Calculated properties

monoclinic Cu2SiSe3 (Cc); r²SCANh; theoretical minimum direct energy gap 1.38 eV; theoretical band gap with SOC 1.36 eV; crystallographic density Dx 5.25 g/cm³; energy relative to the most stable decomposition products -1 meV per atom; vs experiment: density = 5.15 g/cm³ (β, monoclinic)
CSe2 (Cmce); HSE06+D3; theoretical minimum direct energy gap 2.76 eV; crystallographic density Dx 3.40 g/cm³; energy relative to the most stable decomposition products 796 meV per atom